First-principles data

Task: estimate the r²SCAN result for Ga₂AlAsS₃ in #8 (remark: doubtful).
Answer: directionally averaged hole effective mass (harmonic mean) 0.715 m_e

Task: estimate the revTPSS result for SiAsS in P-1.
Answer: directionally averaged hole effective mass (harmonic mean) 1.219 m_e

Q: What does GLLB-SC give for Be6CdHgS8 in F-43m?
A: The directionally averaged hole effective mass (harmonic mean) is 0.545 m_e.

Q: What does TM give for SrAs₂Se₂S₂ in #1 (remark: doubtful)?
A: The directionally averaged hole effective mass (harmonic mean) is 1.004 m_e.

Task: estimate the r2SCAN+rVV10 result for Bi₂O₂ClBr in #99.
Answer: directionally averaged hole effective mass (harmonic mean) 1.324 m_e